According to DFT-r2SCAN, a Zn atom (bonded to 4 O and 1 H; to 4 O without the defect; 1.59 Å from the defect) at an O vacancy holding one H (charge +1; as H on metal; the missing O was bonded to 1 In, 1 Ga and 2 Zn; nearest metals Zn at 1.6 Å, In at 2.0 Å, Ga at 2.5 Å, Zn at 3.1 Å and Zn at 3.3 Å) in amorphous In-Ga-Zn oxide (In:Ga:Zn = 1:1:2) (remark: not checked against measurements; a learned potential made the glass; includes a lasting rearrangement of the glass; without the cell's charged background, about 0.2 eV higher per unit of positive charge; with the core hole its sign may differ) has an initial-state Zn 1s core-level shift (CLS) from the mean Zn binding energy in the defect-free film of 0.12 eV and an initial-state chemical shift of the Zn 1s XPS binding energy from the same atom's defect-free value of 0.32 eV.
At the DD-PBE0 + transition-state theory with r2SCAN prefactors level, H_i defect in amorphous In-Ga oxide, cation ratio In:Ga = 1:5 (independent structural model 5 with 180 atoms) (remark: a learned potential made the glass; the activation energy is too high, to judge by measurements) shows a log₁₀ D_q (cm² s⁻¹), q = +1, at 100 °C of -18.4, a log₁₀ D_q (cm² s⁻¹), q = +1, at 200 °C of -14.7, a log₁₀ D_q (cm² s⁻¹), q = +1, at 300 °C of -12.3 and a log₁₀ D_q (cm² s⁻¹), q = +1, at 400 °C of -10.7.
According to r2SCAN with HSE06 band edges, the Ta_i defect in orthorhombic ordered Hf0.5Zr0.5O2 (No. 65) (remark: a lower state may be missing; spin-orbit coupling matters here, and is left out; less sure for a partly filled d or f shell; the host's gap may be too narrow) has a (0/-1) CTL above the VBM of 4.45 eV and a (0/-1) CTL below the CBM of 0.85 eV.
At the ωB97M-V//r2SCAN+rVV10 with a CCSD(T) cluster correction level, the reaction O-H* + SiH3(NEt2) → O-SiH3* + HNEt2 (first ligand exchange) on OH-terminated amorphous SiO2 (4.1 OH/nm²) (in-plane supercell area 1.45 nm²) (remark: not checked against measurements; one patch of a glass that a learned potential made) shows an energy of adsorption before reaction, with negative values for bound states of -1.10 eV, a net reaction energy including product desorption, from separated reactants to separated products of -0.71 eV, a reaction energy from separated reactants to adsorbed products, before desorption of -1.32 eV and an energy of desorption of the gaseous product of 0.61 eV.
According to ωB97M-V/SMD//B3LYP-D4, the Si(OH)3-NH2 + H3PO4 reaction in water (Si–N bond breaking, silicon nitride cluster model) (1 further explicit water, etchant at 1 mol/L, associative path) (remark: this method missed its lab check) has a complexation free energy at 25 °C (reactant complex minus separated reactants) of -13.6 kJ mol⁻¹, an activation free energy from the separated reactants to the first transition state (Si–O bond formation) at 25 °C of -5.5 kJ mol⁻¹, a G_rel of the intermediate (adduct, 25 °C, separated reactants as reference) of -40.7 kJ mol⁻¹, a Gibbs free energy of TS2 (Si–N bond cleavage with H transfer) relative to the separated reactants at 25 °C of -14.9 kJ mol⁻¹ and a relative free energy of the product complex (PC) at 25 °C, with the sum of the isolated reactants set to zero of -78.4 kJ mol⁻¹.
According to DFT-r2SCAN, chlorine on Si sites in the tetragonal MoSi2(110) / N-terminated TiN(111) coincidence interface (site of lowest segregation energy, one solute atom per 0.71 nm², near-coincidence match of 4:9 surface cells, in-plane rotation 0.1°, misfit accommodated by straining TiN 0.9% and 0.6%) (remark: an idealized interface, with no sites tried inside the TiN) has a smallest Cl-Mo spacing around the Cl solute of 2.67 angstrom, a smallest Cl-Si spacing around the Cl solute of 2.73 angstrom, a smallest Cl-N spacing around the Cl solute of 2.92 angstrom, a net Bader charge of the Cl solute of -0.59 e and a site volume of the Cl solute from Voronoi tessellation of 19.0 Å³.
According to RPBE on r2SCAN geometries, substitutional Ir on the Ta site in amorphous TaB2 (mean value over the sites sampled) (remark: not checked against measurements; a learned potential made the glass) has a ΔE_sub, reference: bulk Ir, bulk Ta of 1.52 eV.
According to DFT-HSE06, an O vacancy near the interface of amorphous Al2O3 on amorphous InGaZnO4 (5.1 Å into the amorphous Al2O3 from interface 1, at a site bonded to 4 Al) (remark: one site in one model; this method missed its lab check) has a Fermi-contact term A_iso for Al-27, atom of highest spin density, q = +1 of 531.7 MHz.
According to rev-vdW-DF2, CH3CH2CH2 adsorbed on Cu(111) has a sum of net atomic Bader charges over the adsorbate of -0.25 e, a Δφ on adsorption at 0.9 nm² per adsorbate of -0.48 eV and a highest harmonic wavenumber of the adsorbate of 3004 1/cm.
At the DFT-r2SCAN level, tetragonal (P42/nmc) HfO2 with Sr on 6.25% of the cation sites and compensating vacancies on 3.12% of the O sites (stress-free, one quasi-random Hf30Sr2O62 cell) (remark: the same calculation in r2SCAN+rVV10 missed its lab check; the tetragonal cell is distorted, and is tetragonal only on average) shows an energy relative to the polar o-phase (Pca2_1) of -12.2 meV per formula unit.
At the r2SCAN+rVV10 level, hafnium-alloyed rutile TiO2 containing 5 Hf in place of Ti per 8 formula units (one quasi-random cell, stress-free, space group Imm2) (remark: not checked against measurements) shows a ⟨Hf–X⟩ bond length of 2.074 angstrom, a minimum Hf bond distance d_min of 2.040 angstrom, a Hf effective coordination number of 6, a maximum Hf displacement from the ideal position of 0.06 angstrom, a ⟨Ti–X⟩ bond length of 1.957 angstrom and a minimum Ti bond distance d_min of 1.852 angstrom.
At the r2SCAN on r2SCAN+rVV10 geometries level, a self-supporting (011)-cut sheet of orthorhombic HfO2 (polar space group Pmn2_1, No. 31) made up of 8 layers of cations (surfaces labeled by the direction of P in the as-cut film, nothing adsorbed, axes of the 3.4 × 5.1 × 3.8 Å cell) (remark: not checked against measurements; the film left that phase as it relaxed, and what it became depends on the search; the phase may yet survive in DFT; a lower form may have been missed) shows a slab energy in excess of the bulk crystal divided by the total area of both surfaces of 0.691 J m-2, an E_rel (reference: bulk monoclinic P21/c) of 242.2 meV per cation and a vacuum level of the positively polarized surface relative to the negatively polarized surface of 0.00 eV.